Calculated properties

Crystal; Symmetry; Method; Density of states at the Fermi energy [per eV per atom]
FeWV2; Pmma, no. 51; r²SCAN; 0.69
Chevrel Mo6MgS8; -; r²SCAN; 0.61
InCu2Ti2; P4/mbm, no. 127; r²SCAN; 0.25
Bi2NiHf6; P-62m, no. 189; r²SCAN; 0.56
InRhTi; P4/mmm, no. 123; r²SCAN; 0.33
InRhNiHf; F-43m, no. 216; r²SCAN; 0.44
SnAg3Y2Se6; C2/m, no. 12; r²SCAN; 0.19
Al3ZnSc2; Pmm2, no. 25; r²SCAN; 0.41
NbV2Ga3; Cmmm; r²SCAN; 0.47
Pd2RuY3; P4/mmm, no. 123; r²SCAN; 0.44
B2 BeRh; -; r²SCAN; 0.62
Ac2Pt3GaSi4; P-4m2; r²SCAN; 0.32
In4ZnAu3Sr2; P-4m2, no. 115; r²SCAN; 0.44
CuSc3S; Cmcm, no. 63; r²SCAN; 0.57
IrY2Si2; C2/m, no. 12; r²SCAN; 0.36
Sc4Pt2Zn5; P2/m; r²SCAN; 0.54
Tb2Co2Al; Immm; r²SCAN; 0.70
Hf2Ni; C2/m; r²SCAN; 0.86
CuY2P; Amm2, no. 38; r²SCAN; 0.49
BiSn2La5; I4/mcm, no. 140; r²SCAN; 0.63
In7Ir5; I4mm, no. 107; r²SCAN; 0.64
ZnHf2As; P21/m, no. 11; r²SCAN; 0.43
Mo3Ti; P21/m, no. 11; r²SCAN; 0.58
K4Ag3Cl10; I4/mmm; r2SCAN+rVV10; 0.25